Relaxed structures from a DFT study of Sc on Si's site at the C core of the basal 90° Shockley partial in SiC (P63mc)

They can include metastable forms and reference structures, such as a clean host or a free molecule. Learned potentials proposed many of the starting structures, and made any amorphous part.

The defect in the dipole's cell (C448ScSi447, charge -1), relaxed in r2SCAN:
896
Lattice="19.5527 -20.1928 -1.5565 17.7566 20.1928 1.5522 0 0 12.3107" pbc="T T T"
C 8.889 -5.505 -0.064
C 17.569 -17.965 -0.013
Si 19.361 -17.344 -0.008
C 19.451 -15.45 -0.009
Si 15.938 -14.795 -0.01
Si 21.243 -14.826 -0.007
C 15.969 -12.905 -0.01
C 21.282 -12.921 -0.01
Si 14.206 -12.275 -0.011
Si 19.513 -12.289 -0.01
Si 24.851 -12.301 -0.019
C 14.205 -10.402 -0.012
C 19.52 -10.395 -0.011
C 24.861 -10.388 -0.012
Si 12.43 -9.79 -0.014
Si 17.743 -9.765 -0.011
Si 23.083 -9.752 -0.01
Si 28.433 -9.758 -0.014
C 12.412 -7.918 -0.02
C 17.721 -7.873 -0.011
C 23.075 -7.84 -0.009
C 28.442 -7.826 -0.008
Si 8.883 -7.352 -0.035
Si 14.172 -7.283 -0.013
Si 19.491 -7.241 -0.01
Si 24.858 -7.196 -0.008
Si 30.234 -7.204 -0.017
C 14.132 -5.408 -0.011
C 19.438 -5.35 -0.009
C 24.829 -5.282 -0.003
C 30.259 -5.285 -0.021
Si 10.646 -4.89 -0.022
Si 5.407 -4.812 -0.021
Si 15.877 -4.749 -0.008
Si 21.202 -4.705 -0.009
Si 32.08 -4.688 -0.011
Si 26.618 -4.616 0.031
C 10.659 -3.064 -0.016
C 5.488 -2.928 -0.019
C 15.78 -2.86 -0.002
C 21.088 -2.81 -0.012
C 32.16 -2.782 -0.016
Si 13.995 -2.256 -0.001
Si 3.787 -2.239 0.012
Si 19.268 -2.198 -0.007
Si 24.642 -2.115 0.012
Si 30.372 -2.106 -0.028
C 13.803 -0.372 0.02
C 19.061 -0.313 -0.004
C 36.002 -0.305 -0.006
C 26.563 -2.681 0.091
C 4.048 -0.348 0.075
Si 5.932 0.243 0.132
Si 12.013 0.229 0.055
Si 27.169 0.539 0.371
Si 9.438 0.186 1.139
C 9.137 2.009 1.19
C 8.073 -3.02 1.357
Si 25.079 0.536 1.404
C 20.212 -17.983 1.536
Si 22.022 -17.367 1.544
C 22.115 -15.467 1.534
C 16.803 -15.432 1.528
Si 23.923 -14.853 1.531
Si 18.584 -14.809 1.529
C 13.325 -12.882 1.528
C 18.622 -12.912 1.528
C 23.954 -12.934 1.525
Si 16.857 -12.281 1.528
Si 22.181 -12.296 1.528
C 11.549 -10.411 1.526
C 16.86 -10.398 1.527
C 22.189 -10.391 1.528
C 27.54 -10.402 1.525
Si 9.773 -9.807 1.523
Si 15.085 -9.776 1.527
Si 20.409 -9.762 1.529
Si 25.761 -9.751 1.527
C 9.765 -7.944 1.51
C 15.064 -7.894 1.525
C 20.391 -7.861 1.529
C 25.762 -7.826 1.53
Si 11.53 -7.325 1.525
Si 16.825 -7.257 1.528
Si 22.167 -7.223 1.53
Si 27.549 -7.185 1.535
C 6.257 -5.456 1.515
C 11.51 -5.466 1.528
C 16.774 -5.372 1.531
C 22.119 -5.328 1.531
C 27.556 -5.264 1.547
Si 8.03 -4.87 1.455
Si 13.244 -4.788 1.527
Si 18.528 -4.726 1.531
Si 23.892 -4.674 1.534
Si 29.383 -4.654 1.533
C 2.879 -2.881 1.538
C 13.174 -2.902 1.537
C 18.416 -2.833 1.533
C 23.776 -2.779 1.536
C 29.453 -2.756 1.533
Si 6.37 -2.352 1.527
Si 11.403 -2.313 1.517
Si 16.613 -2.217 1.539
Si 21.94 -2.174 1.532
Si 33.114 -2.173 1.527
C 1.329 -0.322 1.55
C 21.695 -0.292 1.53
C 33.355 -0.28 1.501
Si 19.896 0.328 1.539
Si 35.156 0.336 1.525
Si 29.924 0.396 1.525
C 3.303 2.19 1.539
C 14.399 2.177 1.547
C 19.73 2.221 1.541
Si 10.795 2.736 1.472
Si 16.162 2.821 1.545
Si 21.471 2.865 1.54
Si 31.855 2.894 1.545
C 5.247 4.693 1.546
C 10.694 4.655 1.534
C 16.074 4.713 1.542
C 21.399 4.75 1.545
C 31.919 4.78 1.544
Si 7.063 5.338 1.528
Si 12.47 5.312 1.54
Si 17.841 5.355 1.543
Si 28.426 5.459 1.548
C 12.449 7.228 1.54
C 7.068 7.261 1.515
C 17.801 7.251 1.543
C 23.12 7.283 1.547
C 28.426 7.322 1.543
Si 10.66 7.863 1.54
Si 16.014 7.87 1.543
Si 21.342 7.887 1.545
Si 26.651 7.916 1.548
C 10.661 9.783 1.539
C 16.008 9.765 1.544
C 21.329 9.764 1.543
C 26.644 9.776 1.538
Si 14.228 10.402 1.544
Si 19.558 10.396 1.544
Si 24.867 10.383 1.54
C 24.866 12.249 1.535
C 14.251 12.31 1.547
C 19.571 12.286 1.545
Si 16.039 12.929 1.547
Si 21.347 12.898 1.542
C 16.093 14.823 1.549
C 21.388 14.777 1.542
Si 17.889 15.449 1.549
Si 27.66 -2.091 1.608
C 11.173 -0.435 1.572
C 16.4 -0.332 1.556
Si 3.135 0.296 1.571
Si 14.577 0.285 1.579
C 30.08 2.29 1.559
C 24.911 2.387 1.551
Si 5.131 2.777 1.564
Si 26.662 2.992 1.602
C 26.665 4.847 1.574
Si 23.148 5.404 1.551
C 17.999 17.344 1.554
Si 16.252 17.994 1.552
C 28.154 -0.237 1.738
C 6.73 -0.516 1.767
C 8.273 -0.496 2.444
Sc 7.896 2.68 2.84
Si 8.809 -2.338 2.899
Si 8.883 -7.338 3.044
C 8.879 -5.48 3.017
Si 10.617 -4.827 3.046
Si 24.683 -2.118 3.044
C 24.412 -0.235 3.001
C 30.816 -0.247 3.015
Si 22.556 0.361 3.049
C 17.564 -17.965 3.068
Si 19.356 -17.343 3.074
C 19.448 -15.449 3.07
Si 15.949 -14.782 3.068
Si 21.24 -14.824 3.07
C 15.976 -12.897 3.068
C 21.281 -12.919 3.067
Si 14.209 -12.277 3.069
Si 19.512 -12.288 3.068
Si 24.853 -12.301 3.066
C 14.207 -10.405 3.067
C 19.519 -10.395 3.068
C 24.862 -10.387 3.066
Si 12.432 -9.795 3.064
Si 17.742 -9.767 3.067
Si 23.083 -9.752 3.067
Si 28.433 -9.756 3.066
C 12.419 -7.928 3.058
C 17.72 -7.874 3.068
C 23.075 -7.84 3.068
C 28.442 -7.824 3.075
Si 14.174 -7.284 3.062
Si 19.489 -7.241 3.068
Si 24.859 -7.197 3.069
Si 30.234 -7.203 3.076
C 14.135 -5.408 3.063
C 19.436 -5.352 3.07
C 24.832 -5.286 3.069
C 30.261 -5.286 3.085
Si 5.408 -4.817 3.064
Si 15.875 -4.746 3.069
Si 21.2 -4.707 3.07
Si 32.086 -4.696 3.075
Si 26.622 -4.619 3.076
C 5.489 -2.943 3.072
C 10.576 -2.934 3.05
C 15.774 -2.854 3.076
C 21.082 -2.815 3.07
C 32.18 -2.801 3.079
C 26.571 -2.685 3.079
Si 3.769 -2.261 3.083
Si 13.982 -2.247 3.081
Si 19.265 -2.199 3.073
Si 30.41 -2.11 3.07
C 3.93 -0.385 3.116
C 13.706 -0.368 3.134
C 19.051 -0.315 3.072
C 35.991 -0.303 3.076
Si 0.494 0.319 3.095
Si 17.251 0.311 3.084
Si 32.56 0.361 3.053
C 5.827 2.055 3.1
C 11.675 2.116 3.079
C 17.079 2.204 3.081
C 22.357 2.247 3.081
C 32.705 2.256 3.077
C 27.525 2.379 3.148
Si 13.456 2.779 3.086
Si 18.829 2.843 3.078
Si 24.072 2.93 3.101
Si 34.48 2.87 3.078
Si 29.275 3 3.093
C 13.383 4.681 3.081
C 18.745 4.731 3.081
C 7.963 4.836 3.054
C 24.032 4.801 3.101
C 29.299 4.852 3.083
Si 9.757 5.306 3.073
Si 15.158 5.334 3.082
Si 20.502 5.374 3.082
Si 25.783 5.445 3.107
Si 31.069 5.437 3.082
C 9.78 7.24 3.077
C 15.126 7.239 3.082
C 20.465 7.262 3.083
C 25.77 7.311 3.091
Si 7.979 7.859 3.075
Si 13.334 7.86 3.082
Si 18.684 7.878 3.082
Si 23.994 7.904 3.086
Si 29.31 7.919 3.082
C 13.333 9.769 3.083
C 18.672 9.765 3.082
C 23.984 9.769 3.08
Si 11.553 10.423 3.082
Si 16.898 10.399 3.083
Si 22.211 10.391 3.081
C 11.568 12.348 3.085
C 16.917 12.297 3.085
C 22.217 12.27 3.08
Si 18.698 12.917 3.084
Si 23.991 12.87 3.073
Si 13.365 12.952 3.084
C 18.749 14.804 3.087
C 13.41 14.853 3.086
Si 20.535 15.424 3.083
Si 15.22 15.467 3.087
C 15.324 17.365 3.089
Si 18.905 17.976 3.094
Si 5.707 0.226 3.158
Si 11.819 0.221 3.175
Si 27.874 0.566 3.443
Si 8.341 0.232 4.303
C 8.057 -3.007 4.487
Si 29.968 0.542 4.473
C 20.205 -17.979 4.618
Si 22.009 -17.36 4.625
C 22.111 -15.463 4.611
C 16.801 -15.434 4.608
Si 23.919 -14.851 4.599
Si 18.582 -14.81 4.61
C 13.322 -12.889 4.607
C 18.622 -12.913 4.608
C 23.949 -12.934 4.603
Si 16.857 -12.281 4.608
Si 22.178 -12.295 4.606
C 11.55 -10.411 4.603
C 16.859 -10.397 4.607
C 22.189 -10.392 4.606
C 27.541 -10.397 4.605
Si 9.773 -9.808 4.598
Si 15.085 -9.774 4.605
Si 20.41 -9.761 4.607
Si 25.761 -9.75 4.605
C 9.766 -7.946 4.582
C 15.063 -7.891 4.604
C 20.393 -7.859 4.607
C 25.76 -7.824 4.609
Si 11.529 -7.322 4.588
Si 16.824 -7.256 4.606
Si 22.17 -7.221 4.608
Si 27.544 -7.176 4.614
C 6.257 -5.464 4.596
C 11.508 -5.459 4.579
C 16.773 -5.371 4.608
C 22.126 -5.323 4.608
C 27.534 -5.24 4.626
Si 8.02 -4.865 4.551
Si 13.248 -4.797 4.601
Si 18.527 -4.726 4.609
Si 23.904 -4.667 4.607
Si 29.338 -4.603 4.61
C 2.881 -2.876 4.626
C 13.184 -2.919 4.609
C 18.414 -2.834 4.612
C 23.81 -2.764 4.599
C 29.335 -2.628 4.606
Si 11.416 -2.362 4.622
Si 6.375 -2.296 4.607
Si 16.613 -2.216 4.615
Si 21.951 -2.172 4.602
Si 33.125 -2.174 4.61
C 1.341 -0.322 4.646
C 16.41 -0.332 4.622
C 21.696 -0.292 4.579
C 33.355 -0.281 4.608
Si 14.597 0.287 4.636
Si 19.895 0.328 4.601
Si 35.153 0.337 4.619
Si 25.119 0.388 4.6
C 8.873 2.053 4.6
C 14.407 2.18 4.621
C 19.725 2.22 4.616
C 24.959 2.286 4.632
C 30.138 2.392 4.622
Si 10.677 2.676 4.601
Si 5.149 2.767 4.64
Si 16.166 2.824 4.619
Si 21.465 2.865 4.617
Si 31.889 2.937 4.618
C 10.663 4.626 4.613
C 5.251 4.688 4.624
C 16.077 4.714 4.619
C 21.396 4.751 4.621
C 26.663 4.834 4.649
C 31.939 4.809 4.619
Si 7.068 5.325 4.594
Si 12.451 5.295 4.618
Si 17.842 5.356 4.62
Si 23.142 5.417 4.627
Si 28.426 5.448 4.631
C 12.442 7.22 4.62
C 7.069 7.257 4.626
C 17.802 7.252 4.621
C 23.116 7.291 4.624
C 28.426 7.316 4.623
Si 10.658 7.865 4.616
Si 16.015 7.87 4.62
Si 21.34 7.891 4.622
Si 26.652 7.915 4.626
C 10.661 9.785 4.623
C 16.008 9.766 4.621
C 21.328 9.767 4.62
C 26.644 9.774 4.616
Si 14.229 10.405 4.621
Si 19.556 10.396 4.621
Si 24.869 10.385 4.617
C 14.25 12.313 4.623
C 19.57 12.285 4.622
C 24.867 12.254 4.611
Si 16.038 12.93 4.624
Si 21.345 12.897 4.62
C 16.092 14.824 4.626
C 21.386 14.776 4.621
Si 17.889 15.449 4.627
C 17.997 17.346 4.633
Si 16.248 17.994 4.63
Si 27.38 -2.063 4.674
C 6.589 -0.409 4.686
Si 3.158 0.295 4.672
C 3.31 2.187 4.663
Si 26.668 2.974 4.675
C 11.026 -0.537 4.831
C 26.894 -0.231 4.799
C 9.481 -0.571 5.513
Si 8.975 -2.391 5.965
C 17.567 -17.965 6.146
C 19.45 -15.448 6.149
Si 15.937 -14.795 6.145
Si 21.242 -14.823 6.149
C 15.969 -12.904 6.145
C 21.281 -12.919 6.146
Si 14.206 -12.274 6.144
Si 19.512 -12.288 6.146
Si 24.853 -12.31 6.14
C 14.204 -10.402 6.143
C 19.52 -10.395 6.145
C 24.865 -10.395 6.143
Si 12.429 -9.79 6.141
Si 17.743 -9.765 6.145
Si 23.085 -9.755 6.144
Si 28.434 -9.756 6.143
C 12.412 -7.917 6.135
C 17.721 -7.873 6.145
C 23.076 -7.842 6.146
C 28.443 -7.825 6.149
Si 8.883 -7.353 6.119
Si 14.171 -7.282 6.142
Si 19.491 -7.241 6.146
Si 24.858 -7.196 6.148
Si 30.234 -7.203 6.14
C 8.889 -5.506 6.089
C 14.131 -5.406 6.145
C 19.438 -5.35 6.147
C 30.259 -5.285 6.135
Si 10.645 -4.889 6.134
Si 5.407 -4.813 6.133
Si 15.875 -4.748 6.147
Si 21.202 -4.705 6.146
Si 32.08 -4.688 6.144
C 10.655 -3.062 6.142
C 5.487 -2.93 6.135
C 21.088 -2.81 6.144
C 32.16 -2.782 6.14
Si 19.268 -2.197 6.149
Si 30.373 -2.106 6.127
C 24.235 -0.26 6.103
C 30.638 -0.214 6.08
Si 22.491 0.351 6.129
Si 32.492 0.372 6.126
C 11.711 2.124 6.144
Si 7.968 2.725 6.082
C 7.958 4.657 6.134
Si 9.759 5.285 6.142
Si 19.358 -17.342 6.154
C 24.829 -5.283 6.152
Si 26.618 -4.616 6.187
C 15.776 -2.858 6.154
C 26.563 -2.681 6.247
Si 13.989 -2.253 6.155
Si 3.787 -2.239 6.165
Si 24.643 -2.114 6.167
C 13.788 -0.368 6.179
C 4.046 -0.349 6.227
C 19.06 -0.312 6.151
C 36.001 -0.305 6.153
Si 11.991 0.234 6.22
Si 0.488 0.322 6.173
Si 17.245 0.311 6.163
C 6.091 2.14 6.186
C 17.076 2.203 6.16
C 22.349 2.247 6.151
C 32.692 2.257 6.157
C 27.513 2.355 6.227
Si 13.473 2.794 6.153
Si 18.829 2.841 6.158
Si 24.067 2.935 6.154
Si 29.266 2.948 6.176
Si 34.475 2.868 6.16
C 13.39 4.69 6.156
C 18.745 4.729 6.159
C 24.029 4.803 6.159
C 29.292 4.821 6.169
Si 15.162 5.338 6.157
Si 20.503 5.373 6.16
Si 25.783 5.443 6.181
Si 31.062 5.426 6.16
C 9.759 7.22 6.152
C 15.128 7.241 6.159
C 20.465 7.262 6.161
C 25.77 7.31 6.167
Si 7.976 7.875 6.154
Si 13.336 7.859 6.156
Si 18.684 7.878 6.16
Si 23.994 7.904 6.163
Si 29.31 7.92 6.16
C 13.335 9.767 6.16
C 18.672 9.765 6.16
C 23.984 9.769 6.157
Si 11.556 10.419 6.161
Si 16.897 10.398 6.161
Si 22.211 10.39 6.158
C 11.575 12.337 6.165
C 16.917 12.297 6.162
C 22.217 12.268 6.158
Si 13.368 12.95 6.165
Si 18.698 12.917 6.162
Si 23.991 12.866 6.152
C 13.416 14.85 6.168
C 18.749 14.805 6.165
Si 20.535 15.425 6.165
Si 15.223 15.466 6.167
C 15.33 17.364 6.17
Si 18.906 17.977 6.177
Si 5.929 0.246 6.273
Si 27.169 0.539 6.526
Si 9.403 0.208 7.352
C 8.07 -3.033 7.513
Si 8.028 -4.879 7.61
Si 25.079 0.536 7.559
C 8.968 2.1 7.579
C 20.224 -17.98 7.692
C 22.117 -15.465 7.689
C 16.802 -15.431 7.684
Si 23.922 -14.853 7.682
Si 18.582 -14.807 7.685
C 13.325 -12.882 7.684
C 18.621 -12.911 7.684
C 23.952 -12.938 7.681
Si 16.856 -12.281 7.683
Si 22.179 -12.296 7.684
C 11.549 -10.411 7.681
C 16.859 -10.398 7.682
C 22.191 -10.393 7.684
C 27.541 -10.405 7.68
Si 9.773 -9.808 7.678
Si 15.085 -9.776 7.682
Si 20.41 -9.762 7.684
Si 25.762 -9.754 7.682
C 9.765 -7.945 7.665
C 15.064 -7.894 7.68
C 20.392 -7.861 7.685
C 25.762 -7.829 7.686
Si 11.53 -7.325 7.68
Si 16.825 -7.256 7.683
Si 22.168 -7.225 7.685
Si 27.549 -7.185 7.691
C 6.255 -5.459 7.67
C 11.51 -5.467 7.683
C 16.774 -5.372 7.685
C 22.119 -5.329 7.686
C 27.556 -5.264 7.702
Si 13.242 -4.787 7.683
Si 18.528 -4.726 7.686
Si 23.893 -4.674 7.689
Si 29.383 -4.653 7.688
C 2.885 -2.873 7.698
C 13.169 -2.898 7.694
C 18.416 -2.833 7.688
C 23.776 -2.779 7.691
C 29.452 -2.756 7.689
Si 6.37 -2.359 7.679
Si 11.395 -2.31 7.677
Si 16.613 -2.216 7.694
Si 21.94 -2.174 7.688
Si 33.114 -2.173 7.684
C 11.158 -0.423 7.742
C 1.339 -0.318 7.709
C 16.399 -0.332 7.71
C 21.696 -0.292 7.685
C 33.354 -0.28 7.657
Si 3.15 0.303 7.725
Si 14.575 0.285 7.733
Si 19.897 0.329 7.694
Si 35.155 0.337 7.682
Si 29.923 0.396 7.68
C 3.344 2.194 7.712
C 14.397 2.178 7.702
C 19.732 2.221 7.695
C 30.079 2.29 7.714
C 24.911 2.387 7.706
Si 5.181 2.795 7.701
Si 10.757 2.755 7.666
Si 16.162 2.821 7.699
Si 21.472 2.866 7.694
Si 31.854 2.895 7.7
C 5.247 4.699 7.697
C 10.692 4.661 7.687
C 16.074 4.713 7.697
C 21.399 4.75 7.7
C 26.665 4.847 7.729
C 31.918 4.78 7.699
Si 7.06 5.309 7.667
Si 12.471 5.314 7.694
Si 17.841 5.355 7.698
Si 23.148 5.404 7.706
Si 28.426 5.459 7.704
C 7.077 7.236 7.689
C 12.446 7.228 7.697
C 17.801 7.251 7.699
C 23.12 7.283 7.702
C 28.426 7.322 7.698
Si 10.654 7.854 7.693
Si 16.014 7.869 7.699
Si 21.343 7.887 7.699
Si 26.651 7.916 7.703
C 10.659 9.776 7.699
C 16.008 9.765 7.7
C 21.329 9.765 7.698
C 26.644 9.776 7.693
Si 14.229 10.402 7.7
Si 19.558 10.396 7.699
Si 24.867 10.383 7.695
C 24.866 12.249 7.69
C 14.251 12.31 7.703
C 19.571 12.285 7.7
Si 16.039 12.929 7.702
Si 21.347 12.897 7.698
C 16.093 14.823 7.705
C 21.388 14.776 7.699
Si 17.889 15.449 7.706
C 17.998 17.344 7.713
Si 16.252 17.994 7.709
Si 27.659 -2.091 7.763
Si 26.662 2.992 7.757
C 6.74 -0.526 7.912
C 28.153 -0.237 7.893
C 8.273 -0.534 8.618
Si 8.806 -2.36 9.056
Si 7.946 2.716 9.111
C 17.564 -17.964 9.22
Si 19.356 -17.341 9.224
C 19.448 -15.447 9.224
Si 15.948 -14.781 9.224
Si 21.24 -14.822 9.225
C 15.976 -12.897 9.223
C 21.279 -12.919 9.222
Si 14.208 -12.277 9.224
Si 19.511 -12.288 9.223
Si 24.856 -12.315 9.218
C 14.207 -10.405 9.222
C 19.519 -10.395 9.223
C 24.867 -10.398 9.221
Si 12.432 -9.795 9.219
Si 17.742 -9.767 9.222
Si 23.086 -9.757 9.223
Si 28.434 -9.756 9.221
C 12.419 -7.928 9.213
C 17.72 -7.874 9.222
C 23.077 -7.844 9.224
C 28.443 -7.825 9.229
Si 8.883 -7.342 9.199
Si 14.174 -7.284 9.217
Si 19.49 -7.242 9.223
Si 24.859 -7.198 9.224
Si 30.235 -7.203 9.231
C 8.878 -5.485 9.172
C 14.135 -5.409 9.217
C 19.436 -5.352 9.225
C 24.832 -5.287 9.224
C 30.261 -5.285 9.24
Si 5.408 -4.819 9.22
Si 10.617 -4.833 9.202
Si 15.875 -4.747 9.224
Si 21.2 -4.707 9.225
Si 32.086 -4.696 9.23
Si 26.621 -4.619 9.231
C 5.493 -2.943 9.227
C 10.575 -2.941 9.207
C 15.775 -2.854 9.23
C 21.082 -2.815 9.225
C 32.179 -2.801 9.235
C 26.571 -2.685 9.234
Si 3.783 -2.248 9.236
Si 13.983 -2.248 9.237
Si 19.266 -2.199 9.228
Si 24.683 -2.118 9.2
Si 30.41 -2.11 9.226
C 19.052 -0.316 9.226
C 35.995 -0.302 9.232
C 24.412 -0.235 9.156
C 30.815 -0.247 9.171
Si 17.254 0.311 9.237
Si 22.556 0.361 9.204
Si 32.558 0.362 9.208
C 6.065 2.131 9.228
C 11.676 2.118 9.233
C 17.085 2.204 9.232
C 22.357 2.247 9.236
C 32.702 2.256 9.233
Si 13.464 2.78 9.24
Si 18.833 2.844 9.231
Si 34.476 2.872 9.234
Si 29.274 3 9.249
C 7.955 4.642 9.187
C 13.384 4.681 9.235
C 18.746 4.731 9.235
C 29.299 4.852 9.238
Si 9.761 5.275 9.223
Si 15.161 5.334 9.237
Si 20.503 5.374 9.237
Si 31.069 5.437 9.238
C 9.76 7.209 9.232
C 15.125 7.239 9.238
C 20.466 7.262 9.238
C 25.77 7.311 9.246
Si 7.979 7.862 9.229
Si 13.333 7.859 9.237
Si 18.685 7.878 9.237
Si 23.994 7.904 9.241
Si 29.31 7.919 9.237
C 13.333 9.768 9.239
C 18.673 9.765 9.237
C 23.984 9.769 9.235
Si 11.553 10.42 9.238
Si 16.898 10.399 9.238
Si 22.211 10.39 9.236
C 11.569 12.346 9.241
C 16.918 12.297 9.24
C 22.216 12.268 9.236
Si 18.699 12.918 9.24
Si 23.99 12.868 9.228
Si 13.366 12.952 9.24
C 18.751 14.806 9.243
C 13.41 14.853 9.241
Si 20.537 15.427 9.24
Si 15.22 15.467 9.243
C 15.323 17.366 9.245
C 3.97 -0.351 9.268
C 13.71 -0.367 9.29
Si 5.767 0.24 9.304
Si 11.829 0.217 9.334
Si 0.5 0.321 9.251
C 27.525 2.379 9.304
Si 2.486 2.83 9.253
Si 24.072 2.93 9.256
C 24.032 4.802 9.256
Si 25.783 5.445 9.262
Si 18.909 17.979 9.251
Si 27.873 0.566 9.598
Si 8.347 0.205 10.435
C 8.052 -3.02 10.643
Si 29.967 0.542 10.629
C 8.804 2.07 10.615
C 9.766 -7.946 10.739
Si 11.529 -7.324 10.743
C 11.509 -5.462 10.734
Si 8.018 -4.873 10.707
C 21.697 -0.292 10.734
C 20.21 -17.979 10.758
Si 22.015 -17.361 10.763
C 22.114 -15.464 10.761
C 16.801 -15.434 10.762
Si 23.922 -14.854 10.763
Si 18.582 -14.81 10.764
C 13.322 -12.889 10.763
C 18.621 -12.913 10.763
C 23.95 -12.938 10.755
Si 16.857 -12.281 10.763
Si 22.179 -12.297 10.76
C 11.55 -10.411 10.758
C 16.86 -10.397 10.762
C 22.19 -10.393 10.761
C 27.541 -10.4 10.754
Si 9.773 -9.808 10.754
Si 15.085 -9.775 10.76
Si 20.41 -9.761 10.761
Si 25.761 -9.751 10.76
C 15.063 -7.892 10.758
C 20.393 -7.859 10.762
C 25.761 -7.825 10.764
Si 16.825 -7.256 10.761
Si 22.17 -7.222 10.763
Si 27.544 -7.176 10.769
C 6.254 -5.467 10.752
C 16.774 -5.372 10.763
C 22.126 -5.323 10.763
C 27.534 -5.24 10.781
Si 13.25 -4.8 10.756
Si 18.528 -4.726 10.764
Si 23.904 -4.667 10.762
Si 29.338 -4.603 10.765
C 2.887 -2.868 10.777
C 13.189 -2.923 10.764
C 18.415 -2.834 10.767
C 23.81 -2.764 10.754
C 29.335 -2.628 10.761
Si 11.422 -2.368 10.774
Si 6.376 -2.3 10.764
Si 16.615 -2.218 10.769
Si 21.951 -2.172 10.757
Si 33.125 -2.174 10.765
Si 27.38 -2.063 10.829
C 6.596 -0.406 10.847
C 1.354 -0.318 10.798
C 16.416 -0.333 10.775
C 33.355 -0.281 10.762
Si 3.178 0.297 10.826
Si 14.608 0.287 10.789
Si 19.895 0.328 10.756
Si 35.153 0.337 10.773
Si 25.119 0.388 10.755
C 3.363 2.188 10.796
C 14.427 2.18 10.765
C 19.726 2.22 10.771
C 24.958 2.286 10.788
C 30.137 2.392 10.777
Si 10.701 2.675 10.752
Si 5.208 2.781 10.796
Si 16.178 2.825 10.769
Si 21.465 2.866 10.772
Si 31.887 2.937 10.774
Si 26.668 2.974 10.831
C 10.661 4.616 10.768
C 5.257 4.687 10.779
C 16.081 4.715 10.774
C 21.396 4.751 10.776
C 26.663 4.834 10.805
C 31.938 4.809 10.775
Si 7.069 5.288 10.754
Si 12.456 5.292 10.773
Si 17.845 5.357 10.774
Si 23.142 5.417 10.782
Si 28.426 5.448 10.787
C 7.082 7.222 10.763
C 12.438 7.216 10.774
C 17.803 7.253 10.776
C 23.116 7.29 10.779
C 28.426 7.316 10.779
Si 10.652 7.853 10.773
Si 16.016 7.871 10.775
Si 21.34 7.89 10.777
Si 26.652 7.915 10.782
C 10.659 9.776 10.775
C 16.008 9.766 10.776
C 21.328 9.766 10.775
C 26.644 9.774 10.771
Si 14.23 10.405 10.776
Si 19.557 10.396 10.777
Si 24.868 10.384 10.772
C 14.251 12.313 10.778
C 19.57 12.285 10.778
C 24.867 12.253 10.767
Si 16.039 12.93 10.779
Si 21.346 12.897 10.775
C 16.093 14.825 10.781
C 21.387 14.777 10.777
Si 17.89 15.451 10.782
C 18 17.348 10.788
Si 16.25 17.995 10.786
C 11.044 -0.543 10.975
C 26.893 -0.231 10.954
C 9.497 -0.592 11.626
Si 8.98 -2.395 12.107
C 30.638 -0.214 12.235
Si 7.999 2.7 12.209
C 24.234 -0.26 12.259
Si 0.49 0.322 12.322
Si 17.247 0.311 12.319
Si 22.491 0.351 12.284
Si 32.493 0.372 12.28
C 11.763 2.121 12.266
C 17.077 2.203 12.316
C 22.348 2.247 12.307
C 32.692 2.257 12.311
Si 13.502 2.796 12.293
Si 18.83 2.841 12.313
Si 24.066 2.935 12.31
Si 29.266 2.948 12.332
Si 34.476 2.868 12.314
C 7.966 4.638 12.295
C 13.395 4.691 12.31
C 18.745 4.729 12.314
C 24.029 4.803 12.314
C 29.292 4.821 12.324
Si 9.766 5.277 12.309
Si 15.166 5.341 12.311
Si 20.503 5.373 12.316
Si 25.783 5.443 12.336
Si 31.062 5.426 12.316
C 9.76 7.214 12.311
C 15.129 7.243 12.313
C 20.465 7.262 12.316
C 25.77 7.31 12.323
Si 7.978 7.871 12.302
Si 13.336 7.858 12.312
Si 18.684 7.878 12.315
Si 23.994 7.903 12.318
Si 29.31 7.92 12.315
C 13.335 9.767 12.313
C 18.673 9.765 12.316
C 23.984 9.769 12.313
Si 11.556 10.418 12.313
Si 16.898 10.399 12.316
Si 22.211 10.389 12.314
C 11.575 12.337 12.317
C 16.918 12.298 12.318
C 22.216 12.267 12.313
Si 13.368 12.95 12.319
Si 18.699 12.918 12.317
Si 23.99 12.864 12.308
C 13.416 14.85 12.323
C 18.751 14.808 12.319
Si 20.538 15.43 12.319
Si 15.223 15.466 12.321
C 15.33 17.364 12.324
Si 18.911 17.98 12.331
C 6.107 2.137 12.361
C 27.513 2.355 12.383
